Computed values

Ru2Al3 intermetallic (I4/mmm, no. 139), Mg_Ru defect | PBEsol on r²SCAN geometries (remark: not checked against measurements) | heat of solution of magnesium (references: bulk Mg and bulk Ru) 1.92 eV
molybdenum carbide (Mo2C) (Pbcn, no. 60), Ag_i defect | PBEsol on r²SCAN geometries (remark: not checked against measurements) | Ag defect formation energy (reference: elemental bulk Ag) 6.85 eV
titanium silicide (TiSi2) (Cmcm, no. 63), Fe_Si defect, lowest of the nonequivalent sites, elemental-reference or zero-vacancy-energy bounds for the rich limits, equilibrium with other compounds disregarded | PBEsol on r²SCAN geometries (remark: not checked against measurements) | Fe impurity formation energy in the Ti-rich limit, referenced to bulk Fe -0.19 eV | Fe impurity formation energy in the Si-rich limit, referenced to bulk Fe 0.81 eV
molybdenum nitride (MoN) (Pnma, no. 62), Cr_Mo defect | PBEsol on r²SCAN geometries (remark: not checked against measurements; the perfect host can distort, which makes this less sure) | heat of solution of chromium (references: bulk Cr and bulk Mo) 0.15 eV
tantalum carbide (Ta2C) (P-3m1, no. 164), Sn_i defect | RPBE on r²SCAN geometries (remark: not checked against measurements) | Sn defect formation energy (reference: elemental bulk Sn) 8.67 eV
AuAl2 intermetallic (Fm-3m, no. 225), Rh_Au defect, Δμ_i ≤ 0 and vacancy E_f ≥ 0 as the only bounds on the rich limits, no limits from other compounds | PBEsol on r²SCAN geometries (remark: not checked against measurements) | Rh impurity formation energy in the Au-rich limit, referenced to bulk Rh -0.79 eV | Rh impurity formation energy in the Al-rich limit, referenced to bulk Rh -2.14 eV
iridium oxide (IrO2) (P4_2/mnm, no. 136), Au_Ir defect | PBEsol on r²SCAN geometries (remark: not checked against measurements) | heat of solution of gold (references: bulk Au and bulk Ir) 3.32 eV
hafnium boride (HfB2) (P6/mmm, no. 191), W_Hf defect, Δμ_i ≤ 0 and vacancy E_f ≥ 0 as the only bounds on the rich limits, no limits from other compounds | r²SCAN (remark: not checked against measurements; may not be converged with the cell's size) | W impurity formation energy in the Hf-rich limit, referenced to bulk W 2.98 eV | W impurity formation energy in the B-rich limit, referenced to bulk W -0.23 eV
tantalum nitride (Ta2N) (P-31m, no. 162), P bound to the Ta vacancy, V_Ta-trapped P, 5 Ta/1 N coordination, host N relaxed away from lattice sites, V_Ta formation counted, P delivered by PH3 with H2 evolved, pure Ta reference | RPBE on rescaled r²SCAN geometries (remark: not checked against measurements) | heat of solution without zero-point correction 2.41 eV | ZPE-corrected solution energy (ZPE from r2SCAN) 2.25 eV
Ti3SiC2 (P63/mmc), Pd on Si's site | r²SCAN (remark: not checked against measurements) | heat of solution of palladium (references: bulk Pd and bulk Si) 0.39 eV
WN (Pm-3m), interstitial Ga | optB86b-vdW on r²SCAN geometries (remark: not checked against measurements) | Ga defect formation energy (reference: elemental bulk Ga) 1.44 eV
NbAl3 intermetallic (I4/mmm, no. 139), Cu_Nb defect | r²SCAN (remark: not checked against measurements) | heat of solution of copper (references: bulk Cu and bulk Nb) 2.55 eV
Ta4N5 (I4/m), Nb on Ta's site, rich limits set by the pure elements or spontaneous vacancies, ignoring other compounds | RPBE on r²SCAN geometries (remark: not checked against measurements) | Nb impurity formation energy in the Ta-rich limit, referenced to bulk Nb -0.01 eV | Nb impurity formation energy in the N-rich limit, referenced to bulk Nb -1.78 eV
Nb4N3 (I4/mmm), Fe on Nb's site, the lowest of the inequivalent sites, rich limits set by the pure elements or spontaneous vacancies, ignoring other compounds | r²SCAN (remark: not checked against measurements) | Fe impurity formation energy in the Nb-rich limit, referenced to bulk Fe 1.87 eV | Fe impurity formation energy in the N-rich limit, referenced to bulk Fe 0.24 eV
ZrC (Fm-3m), Ag on Zr's site, rich limits set by the pure elements or spontaneous vacancies, ignoring other compounds | RPBE on r²SCAN geometries (remark: not checked against measurements) | Ag impurity formation energy in the Zr-rich limit, referenced to bulk Ag 6.17 eV | Ag impurity formation energy in the C-rich limit, referenced to bulk Ag 5.29 eV
zirconium boride (ZrB2) (P6/mmm, no. 191), Pt_i defect | r²SCAN (remark: not checked against measurements; may not be converged with the cell's size; it pushes an atom of B off its site) | Pt defect formation energy (reference: elemental bulk Pt) 7.09 eV
Au atom dissolved interstitially in amorphous Zr41Si11N48, seeded in the largest open-volume sites and relaxed, site-averaged | r²SCAN (remark: not checked against measurements; a learned potential made the glass) | solution energy with respect to elemental bulk Au 0.42 eV
tungsten silicide (WSi2) (I4/mmm, no. 139), Bi_Si defect | PBEsol on r²SCAN geometries (remark: not checked against measurements; may not be converged with the cell's size) | heat of solution of bismuth (references: bulk Bi and bulk Si) 4.48 eV
tantalum aluminum carbide (Ta2AlC) (P6_3/mmc, no. 194), Mo_Ta defect | optB86b-vdW on r²SCAN geometries (remark: not checked against measurements) | heat of solution of molybdenum (references: bulk Mo and bulk Ta) 0.77 eV
an extra Ir atom in organosilicate glass (SiCOH) with one methyl group to each Si, charge -1, Fermi level at mid-gap, mean over cells' lowest sites | r²SCAN (remark: not checked against measurements; the glass is a bond-switching model) | solution energy with respect to elemental bulk Ir 4.58 eV | solution energy referenced to the isolated Ir atom -2.52 eV
NbSi2 (P6222), O trapped at a vacancy of Nb, O next to 3 Si, including the vacancy's formation, O taken from H2O with release of H2, removed Nb referred to the pure element | r²SCAN+rVV10 on rescaled r²SCAN geometries (remark: not checked against measurements) | heat of solution without zero-point correction 4.45 eV | ZPE-corrected solution energy (ZPE from r2SCAN) 4.23 eV
OsAl (Pm-3m), Cu on Al's site, rich limits set by the pure elements or spontaneous vacancies, ignoring other compounds | PBEsol on r²SCAN geometries (remark: not checked against measurements) | Cu impurity formation energy in the Os-rich limit, referenced to bulk Cu 1.29 eV | Cu impurity formation energy in the Al-rich limit, referenced to bulk Cu 2.00 eV
Ni2Si (Pnma), B trapped at a vacancy of Si, B next to 9 Ni, including the vacancy's formation, B taken from B2H6 with release of H2, removed Si referred to the pure element | RPBE on rescaled r²SCAN geometries (remark: not checked against measurements) | heat of solution without zero-point correction 1.37 eV | ZPE-corrected solution energy (ZPE from r2SCAN) 1.01 eV
ZrSi2 (Cmcm), interstitial Ni | PBEsol on r²SCAN geometries (remark: not checked against measurements) | Ni defect formation energy (reference: elemental bulk Ni) -1.08 eV